tetragonal Fe2WCSn (space group P4/mmm), on the lattice of Fe2CrCSn
functional: HSE06 hybrid DFT
elastic stiffness constant C13: 30.36 GPa
elastic stiffness constant C33: 368.6 GPa
elastic stiffness constant C44: 74.65 GPa
highest spin moment of any atom: 2.687 Bohr magnetons
Poisson's ratio (Hill): 0.220
longitudinal wave velocity of the polycrystalline aggregate: 4.959 km/s

monoclinic CrVB2 (space group Cm)
functional: DFT (PBEsol)
density of electronic states g(E) within roughly 0.4 eV on either side of the Fermi level: 0.546 states/eV per atom
energy relative to the ordered C2/m structure: -2.385 meV atom⁻¹

tetragonal Fe2CrCSn (space group P4/mmm)
functional: r2SCAN meta-GGA
remark: doubtful
elastic stiffness constant C44: 19.25 GPa
orbital moment of the most magnetic element: 0.005 Bohr magnetons
Poisson's ratio (Hill): 0.323
longitudinal wave velocity of the polycrystalline aggregate: 5.128 km/s
transverse elastic wave velocity in the polycrystal: 2.624 km/s
θD from elastic constants: 378.4 K

trigonal Ti3HfSi2C6 (space group P3m1)
functional: HSE06 hybrid DFT
computed direct band gap: 1.535 eV